SrCaMnTe3 in Cmcm was studied in r²SCAN+rVV10, where its net spin moment equals 0.00 μ_B/atom.
ordered Sr₀.₅Ca₀.₅CuSi in No. 164 was studied in DFT (r2SCAN), where its main component Vzz of the EFG tensor at Sr equals -4.42 ×10²¹ V/m², its η of the EFG at Sr equals 0.00, its unsigned quadrupole coupling constant (QCC) of Sr equals 32.6 MHz, its highest pure quadrupole resonance frequency of strontium equals 5.44 MHz, its main component Vzz of the EFG tensor at Ca equals -1.19 ×10²¹ V/m² and its η of the EFG at Ca equals 0.00.
(NH4)2FeF5·H2O in Pbcn was studied in r²SCAN+U+rVV10, where its main component Vzz of the EFG tensor at N equals 0.45 ×10²¹ V/m², its η of the EFG at N equals 1, its unsigned quadrupole coupling constant (QCC) of N equals 0.221 MHz, its highest pure quadrupole resonance frequency of nitrogen equals 0.221 MHz, its main component Vzz of the EFG tensor at Fe equals -2.07 ×10²¹ V/m² and its η of the EFG at Fe equals 0.69.
Ti₂MnRh₃ in No. 65 was studied in DFT (r2SCAN), where its average interband ε₂ between 800 and 2500 nm equals 31.
Within DFT (r2SCAN), TiPd4Zn3 in I4/mmm is found to have a formation enthalpy of -0.61 eV per atom.
CaLaRh2 in Fm-3m was studied in DFT (r2SCAN), where its average partial charge on calcium by Bader partitioning equals 1.28 e, its average partial charge on lanthanum by Bader partitioning equals 1.31 e and its average partial charge on rhodium by Bader partitioning equals -1.29 e.
La₂AgAu₄Si₃ in No. 115 was studied in DFT (r2SCAN), where its spectral reflectance R(λ) at 450 nm equals 49 %, its spectral reflectance R(λ) at 550 nm equals 51 %, its spectral reflectance R(λ) at 633 nm equals 51 % and its spectral reflectance R(λ) at 650 nm equals 50 %.
Within r²SCAN+U, MgTi2O4 in P21 is found to have a mean atoms-in-molecules (AIM) basin volume for Mg of 4.7 Å³, a mean atoms-in-molecules (AIM) basin volume for Ti of 8.4 Å³ and a mean atoms-in-molecules (AIM) basin volume for O of 13.8 Å³.
ordered BeSe₀.₅S₀.₅ in No. 115 was studied in DFT (r2SCAN), where its average partial charge on beryllium by Bader partitioning equals 1.66 e, its average partial charge on selenium by Bader partitioning equals -1.62 e and its average partial charge on sulfur by Bader partitioning equals -1.69 e.
Within DFT (r2SCAN), La6Ag5Au in Cmmm is found to have a density of states at the Fermi level with spin-orbit coupling of 0.79 per eV per atom.
NiPtP in No. 11 was studied in DFT (r2SCAN), where its plasma energy ħω_p equals 5.16 eV, its vF,rms equals 6.37 ×10⁵ m/s, its electrical resistivity times electron MFP equals 12.3 ×10⁻¹⁶ Ω m², its ωp,min equals 4.84 eV, its largest principal plasma frequency equals 5.59 eV and its ρ × λ (best axis) equals 10.3 ×10⁻¹⁶ Ω m².
Within r²SCAN+rVV10 shifted to the HSE06 gap, Ba₂HBr₂F in No. 115 is found to have a refractive index at 589 nm (E ⊥ c) of 1.89 and a refractive index for 589 nm light polarised parallel to the c-axis of 1.88.
MgCu₂Ga₃ in No. 71 was studied in DFT (r2SCAN), where its interband contribution to ε2 at 0.5 eV equals 102, its interband contribution to ε2 at 0.75 eV equals 83, its interband contribution to ε2 at 1 eV equals 59, its interband contribution to ε2 at 1.25 eV equals 44, its interband contribution to ε2 at 1.5 eV equals 41 and its interband contribution to ε2 at 2 eV equals 27.
ZnP₂N₄ in No. 148 was studied in DFT (r2SCAN), where its hole effective mass in the ab plane equals 2.6 m₀ and its effective hole mass along the crystallographic c axis equals 2.0 m₀.
Within DFT (r2SCAN), ScZrRhZn in No. 99 is found to have an unscreened free-carrier plasma energy ħω_p of 3.82 eV, a minimum unscreened ħω_p over polarizations of 3.11 eV, a lowest plasmon excitation energy of 13.04 eV, a quasi-static Q_LSPR (−ε1/ε2) at 633 nm of 0.08, an αs (opaque sample) of 44 % and a daylight transmission at 10 nm thickness of 25 %.
Within r²SCAN shifted to the HSE06 gap, BaGaON in Pca21 is found to have a na(589 nm) of 2.13, a refractive index n along [010] at λ = 589 nm of 2.22 and a refractive index for 589 nm light polarised parallel to the c-axis of 2.15.